Calculations on H transfer from adsorbed CH2NH to the Si/Ti-terminated C54-TiSi2(131) surface (unit cell with a < b < c) to give CH2N* and H* with optB88-vdW//rev-vdW-DF2 (remark: the same calculation in rev-vdW-DF2 missed its lab check) yield an activation barrier from the adsorbed reactant of 1.44 eV and an energy of the transition state relative to the gas-phase reactant of -0.79 eV.
Calculations on the reaction Hdmap* → dmap* + H* on Si-terminated NiSi2(111) (Hdmap: 1-dimethylamino-2-propanol, dmap: 1-dimethylamino-2-propoxide) with r2SCAN+rVV10//rev-vdW-DF2 (remark: the same calculation in rev-vdW-DF2 missed its lab check) yield an activation barrier from the adsorbed reactant of 0.54 eV and an energy of the transition state relative to the gas-phase reactant of -0.69 eV.
Calculations on dissociation of adsorbed SiH3I into SiH3* and I* on Si-terminated TaSi2(10-12) with r2SCAN+rVV10//rev-vdW-DF2 (remark: the same calculation in rev-vdW-DF2 missed its lab check; it probably has a faster way to split; the saddle is mainly another motion than the bond's breaking) yield an activation barrier from the adsorbed reactant of 0.13 eV and an energy of the transition state relative to the gas-phase reactant of -0.29 eV.
Calculations on the reaction SiH4* → SiH3* + H* on Mo(110) precovered with 4.5 N(CH3)2 per nm² (1.12 nm² cell) with optB88-vdW//rev-vdW-DF2 (remark: the same calculation in rev-vdW-DF2 missed its lab check on clean surfaces' barriers; the layer rearranges into a higher form than its reference, and a lower one may exist; an adsorbed state may be short-lived; it may split as it lands) yield an activation barrier from the adsorbed reactant of 0.14 eV.
With optB88-vdW//rev-vdW-DF2, we obtain for the decomposition of surface-bound CCHCHCHCCHC to surface-bound CCHCCHCHCC and hydrogen adatom on Ru(10-11) (remark: the same calculation in rev-vdW-DF2 missed its lab check) an activation barrier from the adsorbed reactant of 0.95 eV.
Calculations on the splitting of CH3NH* into CH3* and NH* on the NbSi2(10-12) surface with silicon as the outermost layer with optB88-vdW//rev-vdW-DF2 (remark: the same calculation in rev-vdW-DF2 missed its lab check; the surface itself rearranges) yield an activation barrier from the adsorbed reactant of 2.14 eV.
Calculations on WO(OH)* → WO2* + H* on the Si-terminated tetragonal WSi2(112) surface with RPBE//rev-vdW-DF2 yield an activation barrier from the adsorbed reactant of 0.92 eV.
With rev-vdW-DF2, we obtain for the elementary step Zn(C2H5)F* + * → ZnF* + C2H5* on Rh(111) (remark: this method missed its lab check; the saddle is mainly another motion than the bond's breaking) an activation barrier from the adsorbed reactant of 0.25 eV and an energy of the transition state relative to the gas-phase reactant of -1.05 eV.
Calculations on the reaction (CH3)3CNH2* → CH3C(CH3)CH3* + NH2* on N-terminated ε-TaN(10-11) with rev-vdW-DF2 (remark: this method missed its lab check; further bonds break past the saddle) yield an activation barrier from the adsorbed reactant of 1.18 eV and an energy of the transition state relative to the gas-phase reactant of -0.78 eV.
Calculations on Ir(C2H4)_ads → Ir_ads + C2H4_ads on iridium (211) with optB88-vdW//rev-vdW-DF2 (remark: the same calculation in rev-vdW-DF2 missed its lab check) yield an activation barrier from the adsorbed reactant of 0.67 eV.
Calculations on the dissociation of adsorbed MoO2Cl2 into adsorbed MoO2Cl and Cl on Mo/Si-terminated tetragonal MoSi2(110) with RPBE//rev-vdW-DF2 (remark: it probably has a faster way to split) yield an activation barrier from the adsorbed reactant of 0.27 eV and an energy of the transition state relative to the gas-phase reactant of -1.66 eV.
With rev-vdW-DF2, we obtain for CH3* → CH2* + H* on Si-terminated TiSi(210) (b < c < a) (remark: this method missed its lab check) an activation barrier from the adsorbed reactant of 0.87 eV.